crystal & system & theory & remark & log10 of the uptake rate on TiN(100) over that on Si3N4 (150 °C) & log10 of the uptake rate on TiN(100) over that on Si3N4 (250 °C) \\
\hline
pristine TiN(100) compared to amorphous Si$_3$N$_4$ bearing NH$_2$ (4.3 nm⁻²) and NH (4.3 nm⁻²) & initial uptake of bis(ethylcyclopentadienyl)ruthenium after the inhibitor bis(dimethylamino)dimethylsilane (100 Pa; a layer with a one-molecule gap in each cell wherever it stays), precursor at 10 Pa & transition-state theory on optB88-vdW//r2SCAN+rVV10 (no better than guessing on published processes) & r2SCAN+rVV10 missed its lab check on sticking probabilities; first steps on ideal surfaces, not a film's selectivity; one patch of a glass that a learned potential made; the slab has a lower form; this approach missed its lab check on selectivity; uptake on Si3N4 is rough; uptake on TiN(100) is rough & 14.9 & 12.1 \\